Simulation summary

Hf4CuSnC2 in No. 187 by r2SCAN => Fermi-level DOS including spin-orbit effects 0.62 per eV per atom